With HSE, we obtain for a Hf atom (bonded to 6 O at 1.97 to 2.20 Å; 4.9 Å into the amorphous HfO2 from the SiO2/HfO2 interface nearest the channel's upper face) in a stack of HfO2/SiO2/Si0.75Ge0.25(001) (channel strained to Si) (remark: one small model of the interface; the alloy is an ordered stand-in) an intrinsic-atomic-orbital (IAO) charge of Hf (ground state) of 1.56 e.